Computed values

We ran r2SCAN ΔSCF on r2SCAN+rVV10 geometries on a surface Si atom (bonded to 3 Si, and to Sb of the adsorbate; level with the adsorbate-free surface's top heavy atom) beside the adsorbed product of the step Si-H* + Sb(OEt)3 → Si-Sb(OEt)2* + EtOH on Si(100)-(2×1), with one H on each dimer atom (coverage 0.85 per nm²) (remark: its lab check passed, but had no case like this; the product may have lower forms; less sure, as electrons probably drifted into a level that the hole pulls down) and found that its core-level Si 2p3/2 binding energy (from the vacuum level of the adsorbate-free surface, calibrated to one measured line) is 103.88 eV, its core-level Si 2p3/2 binding-energy shift (relative to the substrate's own line) is 0.03 eV and its final-state (screening) part of the Si 2p3/2 shift (relative to the substrate's own line) is 0.03 eV.